r²SCAN gives AlPo2Tl (space group I4/mcm, No. 140) (biaxially strained by +1.5% in the (001) plane) a median photon energy of the optical transitions of 3.339 eV, a strain energy per atom of 1.876 meV/atom and a mean in-plane normal stress in the tension-positive convention of 0.621 GPa.
rev-vdW-DF2 gives ZnSeO4 (zinc selenate) (space group I41/a, No. 88) (uniaxial strain ε = +0.75% along [100]) a median photon energy of the optical transitions of 8.275 eV.
TASK predicts that CrSi2 (space group Fddd) (+2.25% shear strain between [010] and [100]) has a median photon energy of the optical transitions of 3.011 eV.
r²SCAN predicts that K2NiF4-type Ba2O4Zr (under uniaxial strain of +3% in the [001] direction, other dimensions fixed) has a median photon energy of the optical transitions of 8.606 eV, a strain energy per atom of 7.777 meV/atom and a σ (uniaxial, tension positive) of 4.971 GPa.
DFT-LDA gives NiAs-type BaO (space group P63/mmc) a median photon energy of the optical transitions of 7.143 eV.
rVV10 predicts that Cu2GeSSe2 (space group Cmc21, No. 36) has a median photon energy of the optical transitions of 2.096 eV.
r²SCAN gives Cs3ScF6 (tricesium hexafluoroscandate) (space group Fm-3m, No. 225) (at the lattice parameters of Rb3ScF6) a median photon energy of the optical transitions of 13.87 eV.
DFT-LDA gives rhombohedral sulphur (biaxially strained by -2.25% in the (11-20) plane) a median photon energy of the optical transitions of 5.586 eV.
TASK predicts that CaSnO3 (space group P4/mbm) has a median photon energy of the optical transitions of 10.88 eV.
r²SCAN predicts that BiKO6Ti2 (space group R3, No. 146) has a median photon energy of the optical transitions of 6.025 eV.
GGA-PBEsol gives α-PbO2-type stannic oxide (space group Pbcn, No. 60) (uniaxial strain ε = +1.2% along [001]) a median photon energy of the optical transitions of 8.065 eV, a strain energy per atom of 1.067 meV/atom and a σ (uniaxial, tension positive) of 2.574 GPa.
TASK predicts that ordered Si0.5Sn0.5 (space group P63mc, No. 186) has a median photon energy of the optical transitions of 4.008 eV.